| crystal | space group | system | method | result |
|---|---|---|---|---|
| Nb4N5 | I4/m | (001) surface | RPBE | adsorption energy of CO by RPBE -0.67 eV |
| Ca7BeMn8Te8O48 | P1, no. 1 | - | r2SCAN+U | bulk modulus 112 GPa |